DFT results

We ran PET-OMAD-S (machine-learned potential) on trigonal Mo2Nb [P-3m1, #164] (+1.2% (0001) biaxial strain) and found that its strain energy is 3.473 meV per atom and its mean in-plane stress (negative in compression) is 2.962 GPa.
We ran PET-OMat-S (machine-learned potential) on orthorhombic InAlAsBi [Pmm2, #25] (remark: without LO-TO splitting) and found that its maximum zone-center phonon frequency (no LO-TO splitting) is 293 cm^-1.
When a two-dimensional structure of TiBr3 (titanium(III) bromide) (-1.5% uniaxial strain along the shortest lattice vector) is calculated with DFT (r2SCAN), the ionization potential is 5.16 eV.
When monoclinic V2TiCsO7 [P2/c, #13] is calculated with PBE+U, the cell parameter a is 9.014 angstrom, the length of lattice vector b is 4.979 angstrom, the lattice parameter c is 7.131 angstrom and the β (conventional cell) is 100.4 deg.
When a sheet of CuFeCl4 (+0.5% biaxial strain in its plane) is calculated with DFT (PBE), the electron work function is 6.34 eV.
When rhombohedral Nb2Ti2HfN5 [R3m, #160] (+2% [0001] uniaxial strain) is calculated with DFT (PBE), the average Poisson strain is -0.583 %.
When monoclinic ordered Mg0.5Zn0.5O [C2/m, #12] is calculated with DFT (r2SCAN), the minimum first-shell coordination distance d_min of Zn is 2.114 angstrom and the longest center-to-vertex distance in the Zn coordination polyhedron is 2.134 angstrom.
We ran PET-MAD-S 1.6 (machine-learned potential) on orthorhombic Mo2WSi6 [C222, #21] (+2% [100] uniaxial strain) (remark: without LO-TO splitting) and found that its maximum zone-center phonon frequency (no LO-TO splitting) is 418 cm^-1.
We ran DFT (r2SCAN) on orthorhombic NiPtFeCr [Pmm2, #25] (-0.75% (100) biaxial strain) and found that its cell volume per atom is 12.7 Å^3/atom.
We ran DFT (PBEsol) on monoclinic ordered Hf0.5Zr0.5O2 [P21/c, #14] and found that its bulk modulus K is 216 GPa.
We ran DFT (PBE) on rock-salt lanthanum monophosphide (+2.4% (001) biaxial strain) (remark: without LO-TO splitting) and found that its maximum zone-center phonon frequency (no LO-TO splitting) is 179 cm^-1.
When L12 YAl3 [Pm-3m] is calculated with DFT (PBEsol), the bulk modulus K is 81 GPa.
We ran DFT (LDA) on a two-dimensional structure of Sb2Te3 (diantimony tritelluride) (remark: doubtful) and found that its hole conductivity effective mass (directional harmonic mean) is 0.568 m_e.
We ran PBE+D3(BJ) on trigonal SnZrHfS6 [P3m1, #156] (+2% (0001) biaxial strain) and found that its strain energy is 8.009 meV per atom and its mean in-plane stress (negative in compression) is 2.999 GPa.
We ran DFT (LDA) on Mo9PtRuCu [P4mm] and found that its DOS near E_F (about ±0.4 eV) is 0.860 states/eV per atom.
When Ge5Si [Imm2] (+1% biaxial strain in the (001) plane) is calculated with DFT (PBE), the calculated VBM–CBM gap is 0.21 eV.